DFT results

MnCo2As2 [P-3m1]
functional: PBEsol+DMFT
largest long-lived d-shell local moment in the paramagnetic state: 3.426 Bohr magnetons
maximum instantaneous local moment of a d shell: 3.606 Bohr magnetons

MgCdZn4O6, thin film exposing the (100) face, thickness ≈ 13 Å, indexed as {001} in the underlying tetragonal cell, Ni substituted for the outermost Zn
functional: PBEsol+DMFT
largest long-lived d-shell local moment in the paramagnetic state: 1.913 Bohr magnetons
maximum instantaneous local moment of a d shell: 1.935 Bohr magnetons

MnAu2Ag6 [C2/m], (001) surface, 12.1 Å film
functional: PBEsol+DMFT
largest long-lived d-shell local moment in the paramagnetic state: 3.831 Bohr magnetons
maximum instantaneous local moment of a d shell: 3.903 Bohr magnetons

Ir3Co11 [P-6m2], Au incorporated on the Co sublattice (AuCo) (site 5 of 6), 9.09% Au substitution
functional: PBEsol+DMFT
largest long-lived d-shell local moment in the paramagnetic state: 1.105 Bohr magnetons
maximum instantaneous local moment of a d shell: 1.710 Bohr magnetons

TiRhCu2 [I4/mmm]
functional: PBEsol+DMFT
largest long-lived d-shell local moment in the paramagnetic state: 0.090 Bohr magnetons
maximum instantaneous local moment of a d shell: 1.604 Bohr magnetons
ratio of the quasiparticle effective mass to the band mass: 1.095

ordered Hf0.75Ti0.25Al2 [R3m], Nb incorporated on the Hf sublattice (NbHf) (next to 12 Al, 1 Hf and 3 Ti), 1 out of 12
functional: PBEsol+DMFT
largest long-lived d-shell local moment in the paramagnetic state: 0.187 Bohr magnetons
maximum instantaneous local moment of a d shell: 1.754 Bohr magnetons

TaNbCrFe [P4mm], (110) slab, 4.3 Å thick layer
functional: PBEsol+DMFT
largest long-lived d-shell local moment in the paramagnetic state: 1.126 Bohr magnetons
maximum instantaneous local moment of a d shell: 2.315 Bohr magnetons
ratio of the quasiparticle effective mass to the band mass: 1.824

Heusler MnCo2Sn, Ga incorporated on the Co sublattice (GaCo), 25% Ga substitution
functional: PBEsol+DMFT
largest long-lived d-shell local moment in the paramagnetic state: 3.396 Bohr magnetons
maximum instantaneous local moment of a d shell: 3.565 Bohr magnetons

Co3Ga [I4/mmm]
functional: PBEsol+DMFT
largest long-lived d-shell local moment in the paramagnetic state: 0.917 Bohr magnetons
maximum instantaneous local moment of a d shell: 1.629 Bohr magnetons
ratio of the quasiparticle effective mass to the band mass: 2.323

TaNi2Te3 [P21/m]
functional: PBEsol+DMFT
largest long-lived d-shell local moment in the paramagnetic state: 0.125 Bohr magnetons
maximum instantaneous local moment of a d shell: 0.991 Bohr magnetons
ratio of the quasiparticle effective mass to the band mass: 1.277

Zr8Fe3Pt [C222]
functional: PBEsol+DMFT
largest long-lived d-shell local moment in the paramagnetic state: 0.367 Bohr magnetons
maximum instantaneous local moment of a d shell: 1.795 Bohr magnetons
ratio of the quasiparticle effective mass to the band mass: 1.148

AgCrTeF2 [P2/m], S incorporated on the F sublattice (SF), 1 out of 12
functional: PBEsol+DMFT
largest long-lived d-shell local moment in the paramagnetic state: 3.544 Bohr magnetons
maximum instantaneous local moment of a d shell: 3.635 Bohr magnetons

Sr3Mn2FeO9 [P3m1], Rb incorporated on the Sr sublattice (RbSr) (site 2 of 3), 1 out of 9
functional: PBEsol+DMFT
largest long-lived d-shell local moment in the paramagnetic state: 3.350 Bohr magnetons
maximum instantaneous local moment of a d shell: 3.550 Bohr magnetons

Na2MnSnO4 [P2/m], Fe incorporated on the Mn sublattice (FeMn), 1 out of 4
functional: PBEsol+DMFT
largest long-lived d-shell local moment in the paramagnetic state: 4.846 Bohr magnetons
maximum instantaneous local moment of a d shell: 4.861 Bohr magnetons

NiWO4 [P2/c], Pt incorporated on the Ni sublattice (PtNi), 1 out of 4
functional: PBEsol+DMFT
largest long-lived d-shell local moment in the paramagnetic state: 1.826 Bohr magnetons
maximum instantaneous local moment of a d shell: 1.883 Bohr magnetons

La3Co2Ni4 [C2/m], (010) slab, 4.0 Å thick layer
functional: PBEsol+DMFT
largest long-lived d-shell local moment in the paramagnetic state: 1.145 Bohr magnetons
maximum instantaneous local moment of a d shell: 1.688 Bohr magnetons
ratio of the quasiparticle effective mass to the band mass: 2.680

Mn2CoAl3 [P4/mmm], Ge incorporated on the Al sublattice (GeAl) (12-fold site), 1 out of 12
functional: PBEsol+DMFT
largest long-lived d-shell local moment in the paramagnetic state: 2.174 Bohr magnetons
maximum instantaneous local moment of a d shell: 2.708 Bohr magnetons

Fe4CoGa [Cm]
functional: PBEsol+DMFT
largest long-lived d-shell local moment in the paramagnetic state: 2.094 Bohr magnetons
maximum instantaneous local moment of a d shell: 2.494 Bohr magnetons

Mn [P63/mmc], (0001) slab, 4.0 Å thick layer
functional: PBEsol+DMFT
largest long-lived d-shell local moment in the paramagnetic state: 0.578 Bohr magnetons
maximum instantaneous local moment of a d shell: 2.200 Bohr magnetons
ratio of the quasiparticle effective mass to the band mass: 1.643

RuCuO4 [Pnc2], Sn substituting for Ru, 1 in 4
functional: PBEsol+DMFT
largest long-lived d-shell local moment in the paramagnetic state: 0.467 Bohr magnetons
maximum instantaneous local moment of a d shell: 1.792 Bohr magnetons

MgHfTiAg [Cmm2]
functional: PBEsol+DMFT
largest long-lived d-shell local moment in the paramagnetic state: 0.161 Bohr magnetons
maximum instantaneous local moment of a d shell: 1.683 Bohr magnetons
ratio of the quasiparticle effective mass to the band mass: 1.117

WMo2VSe8 [Pmm2]
functional: PBEsol+DMFT
largest long-lived d-shell local moment in the paramagnetic state: 0.444 Bohr magnetons
maximum instantaneous local moment of a d shell: 1.871 Bohr magnetons

VSb3Rh12 [Im-3m]
functional: PBEsol+DMFT
largest long-lived d-shell local moment in the paramagnetic state: 0.043 Bohr magnetons
maximum instantaneous local moment of a d shell: 1.822 Bohr magnetons
ratio of the quasiparticle effective mass to the band mass: 1.161

SrFe2NAs [Cmcm]
functional: PBEsol+DMFT
largest long-lived d-shell local moment in the paramagnetic state: 0.697 Bohr magnetons
maximum instantaneous local moment of a d shell: 1.961 Bohr magnetons

CoNi2Al2, thin film exposing the (001) face, ~7 Å thick, indexed on the ordered crystal's axes
functional: PBEsol+DMFT
largest long-lived d-shell local moment in the paramagnetic state: 0.182 Bohr magnetons
maximum instantaneous local moment of a d shell: 1.320 Bohr magnetons
ratio of the quasiparticle effective mass to the band mass: 1.567

Mn3Cu4Ge2 [P-62m]
functional: PBEsol+DMFT
largest long-lived d-shell local moment in the paramagnetic state: 2.955 Bohr magnetons
maximum instantaneous local moment of a d shell: 3.235 Bohr magnetons

Ba3CaFe2O9 [P-3m1]
functional: PBEsol+DMFT
largest long-lived d-shell local moment in the paramagnetic state: 2.904 Bohr magnetons
maximum instantaneous local moment of a d shell: 3.167 Bohr magnetons

Rb2MnBr4 [I4/mmm], S substituting for Br (next to 1 Mn), 1 in 16
functional: PBEsol+DMFT
largest long-lived d-shell local moment in the paramagnetic state: 4.849 Bohr magnetons
maximum instantaneous local moment of a d shell: 4.864 Bohr magnetons

CuMoO4 [Cmcm], (110) slab, 9.6 Å thick layer
functional: PBEsol+DMFT
largest long-lived d-shell local moment in the paramagnetic state: 0.393 Bohr magnetons
maximum instantaneous local moment of a d shell: 1.599 Bohr magnetons

Fe2Pt5Ni3 [P4/mmm]
functional: PBEsol+DMFT
largest long-lived d-shell local moment in the paramagnetic state: 2.686 Bohr magnetons
maximum instantaneous local moment of a d shell: 2.894 Bohr magnetons

TaNbC2 [R3m], neutral Nb vacancy, 28-atom cell
functional: PBEsol+DMFT
largest long-lived d-shell local moment in the paramagnetic state: 0.043 Bohr magnetons
maximum instantaneous local moment of a d shell: 1.656 Bohr magnetons

ScHfRhZn [F-43m], Fe incorporated on the Rh sublattice (FeRh), 1 out of 8
functional: PBEsol+DMFT
largest long-lived d-shell local moment in the paramagnetic state: 0.382 Bohr magnetons
maximum instantaneous local moment of a d shell: 1.806 Bohr magnetons